DFT results

Calculations on Al(CH3)2Cl on the Al/Rh-terminated (110) surface of RhAl with detailed balance with unit sticking on rev-vdW-DF2 (remark: this method missed its lab check on binding energies) yield a log10 of the thermal desorption rate constant k_des in s⁻¹ at 200 °C of 1.6, a log10 of the thermal desorption rate constant k_des in s⁻¹ at 300 °C of 4.5 and a log10 of the thermal desorption rate constant k_des in s⁻¹ at 400 °C of 6.4. Calculations on Si-terminated hexagonal MoSi2(10-11) with adsorbed SiHBr3 with detailed balance with unit sticking on rev-vdW-DF2 (remark: this method missed its lab check on binding energies) yield a log10 of the thermal desorption rate constant k_des in s⁻¹ at 200 °C of 12.0, a log10 of the thermal desorption rate constant k_des in s⁻¹ at 300 °C of 12.7 and a log10 of the thermal desorption rate constant k_des in s⁻¹ at 400 °C of 13.2. Calculations on SiCl3OC(CH3)(CHC(CH3)(O)) adsorbed on Ni/Si-terminated NiSi(111) with detailed balance with unit sticking on r2SCAN+rVV10//rev-vdW-DF2 (remark: the same calculation in rev-vdW-DF2 missed its lab check on binding energies; a lower, chelated state may have been missed) yield a log10 of the thermal desorption rate constant k_des in s⁻¹ at 200 °C of -5.2, a log10 of the thermal desorption rate constant k_des in s⁻¹ at 300 °C of -1.0 and a log10 of the thermal desorption rate constant k_des in s⁻¹ at 400 °C of 2.0. Calculations on Ru(dmpd)2 adsorbed on Ru(10-11) (dmpd: 2,4-dimethylpentadienyl) with detailed balance with unit sticking on r2SCAN+rVV10//rev-vdW-DF2 (remark: the same calculation in rev-vdW-DF2 missed its lab check on binding energies) yield a log10 of the thermal desorption rate constant k_des in s⁻¹ at 200 °C of -1.4, a log10 of the thermal desorption rate constant k_des in s⁻¹ at 300 °C of 1.9 and a log10 of the thermal desorption rate constant k_des in s⁻¹ at 400 °C of 4.1. With detailed balance with unit sticking on optB88-vdW//rev-vdW-DF2, we obtain for SiH3CH3/δ-Ni2Si(100) (Ni-terminated, axes b < a < c) (remark: the same calculation in rev-vdW-DF2 missed its lab check on binding energies) a log10 of the thermal desorption rate constant k_des in s⁻¹ at 200 °C of -1.0, a log10 of the thermal desorption rate constant k_des in s⁻¹ at 300 °C of 2.0 and a log10 of the thermal desorption rate constant k_des in s⁻¹ at 400 °C of 4.1. With detailed balance with unit sticking on r2SCAN+rVV10//rev-vdW-DF2, we obtain for adsorbed WBr4 on W(110) (remark: the same calculation in rev-vdW-DF2 missed its lab check on binding energies; some starts fell apart, so it may be short-lived) a log10 of the thermal desorption rate constant k_des in s⁻¹ at 200 °C of -46.4, a log10 of the thermal desorption rate constant k_des in s⁻¹ at 300 °C of -35.1 and a log10 of the thermal desorption rate constant k_des in s⁻¹ at 400 °C of -27.2. Calculations on SiBrCl3 adsorbed on Si-terminated tetragonal WSi2(112) with detailed balance with unit sticking on optB88-vdW//rev-vdW-DF2 (remark: the same calculation in rev-vdW-DF2 missed its lab check on binding energies) yield a log10 of the thermal desorption rate constant k_des in s⁻¹ at 200 °C of 11.2, a log10 of the thermal desorption rate constant k_des in s⁻¹ at 300 °C of 12.0 and a log10 of the thermal desorption rate constant k_des in s⁻¹ at 400 °C of 12.6. Calculations on adsorbed CH3I on Mo(110) with detailed balance with unit sticking on RPBE//rev-vdW-DF2 (remark: the same calculation in rev-vdW-DF2 missed its lab check on binding energies) yield a log10 of the thermal desorption rate constant k_des in s⁻¹ at 200 °C of 9.6, a log10 of the thermal desorption rate constant k_des in s⁻¹ at 300 °C of 10.5 and a log10 of the thermal desorption rate constant k_des in s⁻¹ at 400 °C of 11.1. With detailed balance with unit sticking on optB88-vdW//rev-vdW-DF2, we obtain for SiHI3 on the Si-terminated (10-12) surface of NbSi2 (remark: the same calculation in rev-vdW-DF2 missed its lab check on binding energies; an adsorbate has partly split; some starts fell apart, so it may be short-lived) a log10 of the thermal desorption rate constant k_des in s⁻¹ at 200 °C of 0.9, a log10 of the thermal desorption rate constant k_des in s⁻¹ at 300 °C of 3.6 and a log10 of the thermal desorption rate constant k_des in s⁻¹ at 400 °C of 5.6. With detailed balance with unit sticking on r2SCAN+rVV10//rev-vdW-DF2, we obtain for SiClI3 adsorbed on Si-terminated ZrSi2(021) (axes c < a < b) (remark: the same calculation in rev-vdW-DF2 missed its lab check on binding energies; some starts fell apart, so it may be short-lived) a log10 of the thermal desorption rate constant k_des in s⁻¹ at 200 °C of 10.0, a log10 of the thermal desorption rate constant k_des in s⁻¹ at 300 °C of 11.0 and a log10 of the thermal desorption rate constant k_des in s⁻¹ at 400 °C of 11.7. With detailed balance with unit sticking on rev-vdW-DF2, we obtain for CH3CHCH2 on the Al/Sc-terminated (111) surface of Al3Sc (remark: this method missed its lab check on binding energies) a log10 of the thermal desorption rate constant k_des in s⁻¹ at 200 °C of 8.8, a log10 of the thermal desorption rate constant k_des in s⁻¹ at 300 °C of 10.3 and a log10 of the thermal desorption rate constant k_des in s⁻¹ at 400 °C of 11.3. Calculations on Ir(CH2CHCHCH2)Cp adsorbed on Ir(211) with detailed balance with unit sticking on r2SCAN+rVV10//rev-vdW-DF2 (remark: the same calculation in rev-vdW-DF2 missed its lab check on binding energies) yield a log10 of the thermal desorption rate constant k_des in s⁻¹ at 200 °C of -35.6, a log10 of the thermal desorption rate constant k_des in s⁻¹ at 300 °C of -26.1 and a log10 of the thermal desorption rate constant k_des in s⁻¹ at 400 °C of -19.5. With detailed balance with unit sticking on optB88-vdW//rev-vdW-DF2, we obtain for SiHBr3 on Si-terminated TiSi(210) (b < c < a setting) (remark: the same calculation in rev-vdW-DF2 missed its lab check on binding energies; some starts fell apart, so it may be short-lived) a log10 of the thermal desorption rate constant k_des in s⁻¹ at 200 °C of -1.3, a log10 of the thermal desorption rate constant k_des in s⁻¹ at 300 °C of 1.8 and a log10 of the thermal desorption rate constant k_des in s⁻¹ at 400 °C of 4.0. With detailed balance with unit sticking on optB88-vdW//rev-vdW-DF2, we obtain for C2H4 on the Si-terminated (110) surface of Mo5Si3 (remark: the same calculation in rev-vdW-DF2 missed its lab check on binding energies) a log10 of the thermal desorption rate constant k_des in s⁻¹ at 200 °C of 2.3, a log10 of the thermal desorption rate constant k_des in s⁻¹ at 300 °C of 4.8 and a log10 of the thermal desorption rate constant k_des in s⁻¹ at 400 °C of 6.5. With detailed balance with unit sticking on optB88-vdW//rev-vdW-DF2, we obtain for HCN on Si-terminated HfSi(210) (b < c < a setting) (remark: the same calculation in rev-vdW-DF2 missed its lab check on binding energies) a log10 of the thermal desorption rate constant k_des in s⁻¹ at 200 °C of -0.4, a log10 of the thermal desorption rate constant k_des in s⁻¹ at 300 °C of 2.6 and a log10 of the thermal desorption rate constant k_des in s⁻¹ at 400 °C of 4.7. Calculations on AlF3* on γ-TiAl(110) with Al termination with detailed balance with unit sticking on RPBE//rev-vdW-DF2 (remark: the same calculation in rev-vdW-DF2 missed its lab check on binding energies) yield a log10 of the thermal desorption rate constant k_des in s⁻¹ at 200 °C of -0.2, a log10 of the thermal desorption rate constant k_des in s⁻¹ at 300 °C of 2.7 and a log10 of the thermal desorption rate constant k_des in s⁻¹ at 400 °C of 4.7. Calculations on ring-closed C(CH2CH3)(SiH3)CHCHCHCH adsorbed on the silicon-terminated (111) face of NiSi2 with detailed balance with unit sticking on r2SCAN+rVV10//rev-vdW-DF2 (remark: the same calculation in rev-vdW-DF2 missed its lab check on binding energies) yield a log10 of the thermal desorption rate constant k_des in s⁻¹ at 200 °C of 8.7, a log10 of the thermal desorption rate constant k_des in s⁻¹ at 300 °C of 10.4 and a log10 of the thermal desorption rate constant k_des in s⁻¹ at 400 °C of 11.6. With detailed balance with unit sticking on optB88-vdW//rev-vdW-DF2, we obtain for SiCl4 adsorbed on Si-terminated Mo3Si(110) (remark: the same calculation in rev-vdW-DF2 missed its lab check on binding energies) a log10 of the thermal desorption rate constant k_des in s⁻¹ at 200 °C of 10.5, a log10 of the thermal desorption rate constant k_des in s⁻¹ at 300 °C of 11.3 and a log10 of the thermal desorption rate constant k_des in s⁻¹ at 400 °C of 11.9. With detailed balance with unit sticking on r2SCAN+rVV10//rev-vdW-DF2, we obtain for adsorbed ZnCl2 on Rh(111) (remark: the same calculation in rev-vdW-DF2 missed its lab check on binding energies; some starts fell apart, so it may be short-lived; the slab's lower magnetic state isn't used) a log10 of the thermal desorption rate constant k_des in s⁻¹ at 200 °C of -8.1, a log10 of the thermal desorption rate constant k_des in s⁻¹ at 300 °C of -4.0 and a log10 of the thermal desorption rate constant k_des in s⁻¹ at 400 °C of -1.2. Calculations on C2H6 on the Co/Si-terminated (100) surface of CoSi with detailed balance with unit sticking on optB88-vdW//rev-vdW-DF2 (remark: the same calculation in rev-vdW-DF2 missed its lab check on binding energies) yield a log10 of the thermal desorption rate constant k_des in s⁻¹ at 200 °C of 10.8, a log10 of the thermal desorption rate constant k_des in s⁻¹ at 300 °C of 11.4 and a log10 of the thermal desorption rate constant k_des in s⁻¹ at 400 °C of 11.8. Calculations on Al(EtCp)(CH3)2 adsorbed on Al/Ni-terminated NiAl(110) with detailed balance with unit sticking on r2SCAN+rVV10//rev-vdW-DF2 (remark: the same calculation in rev-vdW-DF2 missed its lab check on binding energies) yield a log10 of the thermal desorption rate constant k_des in s⁻¹ at 200 °C of 2.8, a log10 of the thermal desorption rate constant k_des in s⁻¹ at 300 °C of 5.7 and a log10 of the thermal desorption rate constant k_des in s⁻¹ at 400 °C of 7.8. With detailed balance with unit sticking on rev-vdW-DF2, we obtain for Al(dmap)(CH3)2 adsorbed on Ni(111) (dmap: 1-dimethylamino-2-propoxide) (remark: this method missed its lab check on binding energies) a log10 of the thermal desorption rate constant k_des in s⁻¹ at 200 °C of 5.7, a log10 of the thermal desorption rate constant k_des in s⁻¹ at 300 °C of 7.8 and a log10 of the thermal desorption rate constant k_des in s⁻¹ at 400 °C of 9.2. Calculations on SiF2 on a C54 TiSi2(131) surface terminated by both Si and Ti atoms (indexed with a < b < c) with detailed balance with unit sticking on optB88-vdW//rev-vdW-DF2 (remark: the same calculation in rev-vdW-DF2 missed its lab check on binding energies) yield a log10 of the thermal desorption rate constant k_des in s⁻¹ at 200 °C of -7.9, a log10 of the thermal desorption rate constant k_des in s⁻¹ at 300 °C of -3.6 and a log10 of the thermal desorption rate constant k_des in s⁻¹ at 400 °C of -0.6. Calculations on Al(C2H5)2(CH3O) on the Al-terminated (110) surface of Al3Ta with detailed balance with unit sticking on optB88-vdW//rev-vdW-DF2 (remark: the same calculation in rev-vdW-DF2 missed its lab check on binding energies; some starts fell apart, so it may be short-lived) yield a log10 of the thermal desorption rate constant k_des in s⁻¹ at 200 °C of -3.3, a log10 of the thermal desorption rate constant k_des in s⁻¹ at 300 °C of 0.6 and a log10 of the thermal desorption rate constant k_des in s⁻¹ at 400 °C of 3.3. Calculations on adsorbed CH3I on Co(0001) with detailed balance with unit sticking on rev-vdW-DF2 (remark: this method missed its lab check on binding energies) yield a log10 of the thermal desorption rate constant k_des in s⁻¹ at 200 °C of 5.4, a log10 of the thermal desorption rate constant k_des in s⁻¹ at 300 °C of 7.0 and a log10 of the thermal desorption rate constant k_des in s⁻¹ at 400 °C of 8.1. Calculations on AlCpI2 adsorbed on Al/Ir-terminated IrAl(110) with detailed balance with unit sticking on r2SCAN+rVV10//rev-vdW-DF2 (remark: the same calculation in rev-vdW-DF2 missed its lab check on binding energies; some starts fell apart, so it may be short-lived) yield a log10 of the thermal desorption rate constant k_des in s⁻¹ at 200 °C of -23.5, a log10 of the thermal desorption rate constant k_des in s⁻¹ at 300 °C of -15.9 and a log10 of the thermal desorption rate constant k_des in s⁻¹ at 400 °C of -10.6. With detailed balance with unit sticking on optB88-vdW//rev-vdW-DF2, we obtain for adsorbed CH3C(CH2)NH2 on Cu(111) (remark: the same calculation in rev-vdW-DF2 missed its lab check on binding energies) a log10 of the thermal desorption rate constant k_des in s⁻¹ at 200 °C of 7.5, a log10 of the thermal desorption rate constant k_des in s⁻¹ at 300 °C of 9.0 and a log10 of the thermal desorption rate constant k_des in s⁻¹ at 400 °C of 10.1. With detailed balance with unit sticking on rev-vdW-DF2, we obtain for Al(N(CH3)2)2F* on Al-terminated Al3Ti(110) (remark: this method missed its lab check on binding energies) a log10 of the thermal desorption rate constant k_des in s⁻¹ at 200 °C of -9.6, a log10 of the thermal desorption rate constant k_des in s⁻¹ at 300 °C of -4.5 and a log10 of the thermal desorption rate constant k_des in s⁻¹ at 400 °C of -0.9. With detailed balance with unit sticking on r2SCAN+rVV10//rev-vdW-DF2, we obtain for SiI2 adsorbed on Co/Si-terminated CoSi2(110) (remark: the same calculation in rev-vdW-DF2 missed its lab check on binding energies; an adsorbate has partly split) a log10 of the thermal desorption rate constant k_des in s⁻¹ at 200 °C of -13.8, a log10 of the thermal desorption rate constant k_des in s⁻¹ at 300 °C of -8.5 and a log10 of the thermal desorption rate constant k_des in s⁻¹ at 400 °C of -4.7.